Calculated properties

BaMgBiH (P4/nmm) by DFT (LDA) (remark: doubtful: it includes the strain energy of another functional's geometry) -> heat of formation -0.7 eV/atom
BaCuGa3 (I4mm), on the lattice of BaCuSn3 by DFT (LDA) -> density of states within about 0.2 eV of the Fermi energy 0.561 states/eV per atom